Computed values

formula & symmetry & system & method & remark & result \\
\hline
RbTeS2 & P1 & - & DD-PBE0 & - & theoretical band-gap energy 2.0 eV \\
V2MnBr6 & C2/m & - & r2SCAN+rVV10 & not the ground state & V/N 26 Å³ per atom \\
Cs4Cu3AgO4 & Fmm2 & - & vdW-DF3-opt1 & - & enthalpy of mixing ΔH_mix from the I4/mmm end members CsAgO and CsCuO -0.241 meV/atom \\
Pt3B & P6322 & P substituting for B, 1 in 6 & PET-OMat-S (machine-learned potential) & - & substitutional energy -0.2 eV \\
CaZn3Ge2 (100) surface & C2/m & 14.4-Å-thick slab & DFT-r2SCAN & - & surface energy 0.9 J/m^2 \\
Ta4ZnGaC2 & P-6m2 & - & DFT (LDA) & - & density of states within about 0.4 eV of the Fermi energy 0.373 states/eV per atom \\
Y3Se2S2 (001) surface & C2/m & 13.6-Å-thick slab & BEEF-vdW & - & vacuum work function 4.0 eV \\
La7In & Fm-3m & - & DFT-r2SCAN & - & density of states within about 0.4 eV of the Fermi energy 1.381 states/eV per atom \\
Zr6CoSn2 & P-62m & Sc_Zr center (13-fold site), substitution level 1/18 & DFT-PBEsol & - & density of states within about 0.4 eV of the Fermi energy 1.046 states/eV per atom \\
Sn2Mo2S7Te & Cm & Se_S center (site 4 of 5), substitution level 1/28 & DFT-PBEsol & - & density of states within about 0.4 eV of the Fermi energy 0.415 states/eV per atom \\
Rh6NiAl5 & Cmmm & Sn substituting for Al (site 1 of 3), 1 in 15 & DFT-HSE06 & - & largest local spin magnetic moment μ_spin 1.408 μ_B \\
Li2ZnSiS2Te2 & C2 & - & PET-MAD-S 1.6+D3(BJ) (machine-learned potential) & - & VRH shear modulus G 20.45 GPa; isotropic Young's modulus in the Voigt–Reuss–Hill (VRH) scheme 52.68 GPa; maximum phonon frequency at Γ (simulation cell) 505.0 cm^-1; ν_VRH 0.288; polycrystalline longitudinal elastic wave velocity v_l 4.206 km s⁻¹; speed of sound (shear waves, polycrystal) 2.295 km s⁻¹ \\
InGa7PSb7 & Cm & V_Ga^0 center (site 7 of 7), relative to the pure elements, supercell of 32 atoms & r2SCAN+SOC & doubtful: it includes the strain energy of another functional's geometry & E_form 2.2 eV \\
Cu2Si & P-62m & V_Si^0 center (site 1 of 2), calculated in a cell of 27 atoms & r2SCAN+D4 & - & density of states within about 0.4 eV of the Fermi energy 0.245 states/eV per atom \\
Ba2PN3 & P-1 & Pb substituting for Ba (11-fold site), 1 in 12 & DFT-HSE06 & - & theoretical widest DOS gap near the Fermi level E_F 3.060 eV; theoretical highest occupied to lowest unoccupied eigenvalue gap 3.060 eV \\
Mo2VS3Se3 & Cm & - & r2SCAN+D3(BJ) & - & V/N 19 Å³ per atom \\